First-principles data

[DFT-PBE] Ni2SiGe [Pmc21], -2.25% uniaxial strain along [010], other dimensions held: ⟨dNN⟩ = 2.307 Å, shortest center-to-vertex distance in the Ge coordination polyhedron = 2.334 Å, maximum first-shell Ge–neighbour separation r_max = 2.440 Å